Computed values

Mn(BF4)F [C2/c, no. 15]; r2SCAN+U; C44 7.0 GPa; C55 35.1 GPa; C66 7.6 GPa; C15 18.7 GPa; C25 -3.1 GPa; C35 -13.8 GPa
Cu3SiS4 [Pmn21, no. 31]; r2SCAN meta-GGA; C44 28.8 GPa; C55 30.5 GPa; C66 28.7 GPa